- low-density amorphous InGaZnO₄ (5.24 g/cm³), Zn atom (bonded to 4 O at 1.91 to 2.04 Å), undefected host, quenched structure no. 1: HSE06 on r2SCAN geometries (remark: such values missed their lab check; a learned potential made the glass) electric quadrupole interaction constant C_Q(⁶⁷Zn) 36.4 MHz
- AsH₃ on an otherwise clean W(110) surface, coverage 0.88 × 10¹⁴ cm⁻², molecular state: r2SCAN+rVV10 (remark: this method missed its lab check; at best metastable, as a reacted form is lower in r2SCAN+rVV10) adsorption energy, defined as E(adsorbate/surface) − E(surface) − E(free adsorbate) -1.26 eV